| Crystal | Space group | Theory | net magnetization [μB per atom] |
|---|---|---|---|
| AgCd2AlS4 | I-42m | r²SCAN+rVV10 | 0.00 |